Computed values

Formula; Space group; Case; Theory; Remark; Result
Ag2MnSbSe4; Pmn21, #31; neutral Sb-site vacancy (V_Sb), 32-site supercell; r²SCAN; -; "density of states within about 0.4 eV of the Fermi level 0.383 states/eV per atom; spin polarisation near the Fermi level 53.14 %; net spin moment of the cell 15.46 μB; largest spin moment on one atom 4.200 μB"
LaPdZnGe2; I-4m2, #119; neutral antisite Zn on the Pd sublattice (Zn_Pd), 25-site supercell; optPBE-vdW; doubtful: the average over energy may be far from the value at the Fermi level itself, and can even change the other way; density of states within about 0.4 eV of the Fermi level 0.280 states/eV per atom
Nb6Fe7; R-3m, #166; Hf atom occupying a Nb lattice site (Hf_Nb) (8-fold site), 4.17% Hf substitution; r²SCAN; -; "density of states within about 0.4 eV of the Fermi level 0.897 states/eV per atom; spin polarisation near the Fermi level 11.13 %; net spin moment of the cell 58.73 μB; largest spin moment on one atom 2.734 μB"
RuO2; Pa-3; N substituting for O, 1 in 32; r2SCAN+rVV10; -; density of states within about 0.4 eV of the Fermi level 0.529 states/eV per atom
Au3Cu; Pm-3m; Pd substituting for Cu, 1 in 8; r2SCAN+rVV10; -; density of states within about 0.4 eV of the Fermi level 0.278 states/eV per atom
CrMn2C; Cmcm; -; mTASK; -; density of states within about 0.4 eV of the Fermi level 0.878 states/eV per atom
Mn6Rh5Pd; Cmmm; -; GGA-PBEsol; -; "density of states within about 0.4 eV of the Fermi level 0.740 states/eV per atom; spin polarisation near the Fermi level 57.99 %; shear modulus (Hill average) 88.83 GPa; Young's modulus (Hill average) 231.4 GPa; largest spin moment on one atom 3.567 μB; Poisson's ratio (Hill average) 0.302"
GaAl3N2SbAs; Cm, #8; -; mBEEF; -; density of states within about 0.4 eV of the Fermi level 0.250 states/eV per atom
RuNi3Al4; Cmmm; -; HSE03; -; density of states within about 0.4 eV of the Fermi level 0.330 states/eV per atom
RuIr3; P63/mmc, #194; Co atom occupying an Ir lattice site (Co_Ir), 1 of 18 replaced; LDA; -; "density of states within about 0.4 eV of the Fermi level 1.116 states/eV per atom; spin polarisation near the Fermi level 0.70 %; net spin moment of the cell 1.379 μB; largest spin moment on one atom 1.000 μB"
TaSnSSe3; -; ultrathin sheet; GGA-PBEsol; -; density of states within about 0.4 eV of the Fermi level 0.334 states/eV per atom
SrIn5; P6/mmm; neutral O interstitial, 36-atom cell; r2SCAN+rVV10; doubtful; density of states within about 0.4 eV of the Fermi level 0.454 states/eV per atom
FeCo2Ni2; I4mm; Au substituting for Ni (next to 4 Fe and 8 Ni), 10% Au; vdW-DF-cx; -; "density of states within about 0.4 eV of the Fermi level 1.105 states/eV per atom; spin polarisation near the Fermi level -50.11 %; net spin moment of the cell 34.29 μB; largest spin moment on one atom 2.599 μB"
Zr2PdNiCu2Ga2; P-4m2, #115; neutral Zr-site vacancy (V_Zr), 32-site supercell; MS-PBEl; -; density of states within about 0.4 eV of the Fermi level 0.476 states/eV per atom
C15 TiCo2; Fd-3m; Zn substituting for Ti, 1 in 8; r²SCAN; -; density of states within about 0.4 eV of the Fermi level 1.324 states/eV per atom
Sc3TiN4; Cmmm, #65; neutral N-site vacancy (V_N) (next to 4 Sc and 2 Ti), 32-site supercell; r2SCAN+D3(BJ)-ATM; -; density of states within about 0.4 eV of the Fermi level 0.223 states/eV per atom
Ba2SrPt7B2; C2/m, #12; neutral Ba-site vacancy (V_Ba), 36-site supercell; BEEF-vdW; -; density of states within about 0.4 eV of the Fermi level 0.287 states/eV per atom
Zr5Ni2; P-1, #2; neutral antisite Ni on the Zr sublattice (Ni_Zr) (site 3 of 3), 28-site supercell; r2SCAN+SOC; -; density of states within about 0.4 eV of the Fermi level 1.042 states/eV per atom
La5GeSe4; I4/m, #87; neutral H interstitial (H_i), 30-site supercell; HSE; -; density of states within about 0.4 eV of the Fermi level 0.366 states/eV per atom
Mg9InSn2; P4/mmm, #123; Pb atom occupying an In lattice site (Pb_In), 1 of 4 replaced; LDA; -; density of states within about 0.4 eV of the Fermi level 0.394 states/eV per atom
Ti4MoC4N; R-3m, #166; neutral N self-interstitial (N_i), 40-site supercell; HSE; -; density of states within about 0.4 eV of the Fermi level 0.214 states/eV per atom
Cu3AlTe4; P-43m, #215; Co atom occupying an Al lattice site (Co_Al), 1 of 4 replaced; HSE; -; density of states within about 0.4 eV of the Fermi level 0.402 states/eV per atom
MgLa2Pt3Sn4; C222, #21; Ga atom occupying a Sn lattice site (Ga_Sn) (site 3 of 3), 1 of 12 replaced; HSE; -; density of states within about 0.4 eV of the Fermi level 0.346 states/eV per atom
Ru7CuAl6; P4/mmm, #123; Ge atom occupying an Al lattice site (Ge_Al) (site 2 of 3), 16.7% Ge substitution; BEEF-vdW; -; density of states within about 0.4 eV of the Fermi level 0.839 states/eV per atom
ordered Ca2Au3InAl3.5Ga0.5; I-42m, #121; -; r²SCAN; -; "density of states within about 0.4 eV of the Fermi level 0.380 states/eV per atom; energy of mixing from Ca2Au3InGa4 and Ca2Au3InAl4 in the P-4m2 structure 7.720 meV/atom"
BaLaO; P4/nmm, #129; Sr atom occupying a La lattice site (Sr_La), 1 of 8 replaced; HSE; -; density of states within about 0.4 eV of the Fermi level 0.794 states/eV per atom
Ti3NbGe5Si3; P2, #3; neutral Ti-site vacancy (V_Ti) (next to 5 Ge, 2 Nb, 5 Si and 2 Ti), 36-site supercell; rSCAN; -; density of states within about 0.4 eV of the Fermi level 0.380 states/eV per atom
tungsten tetraboride (WB4); P63/mmc, #194; -; r²SCAN; -; density of states within about 0.4 eV of the Fermi level 0.099 states/eV per atom
ScAu2Al; Fm-3m; neutral Al vacancy, 32-atom cell; GGA-PBEsol; -; density of states within about 0.4 eV of the Fermi level 0.444 states/eV per atom
Ta2RuCo3; P63/mmc, #194; neutral Ru-site vacancy (V_Ru), 36-site supercell; r²SCAN; -; "density of states within about 0.4 eV of the Fermi level 1.070 states/eV per atom; spin polarisation near the Fermi level -12.60 %; net spin moment of the cell 26.51 μB; largest spin moment on one atom 1.755 μB"
4H(a)-tantalum diselenide; -; Br atom occupying a Se lattice site (Br_Se) (site 1 of 4), 1 of 24 replaced; HSE06+D3(BJ); -; density of states within about 0.4 eV of the Fermi level 0.518 states/eV per atom
WTiV2O8; Cmmm, #65; -; r²SCAN; -; "density of states within about 0.4 eV of the Fermi level 0.336 states/eV per atom; spin polarisation near the Fermi level 87.44 %; largest spin moment on one atom 1.458 μB"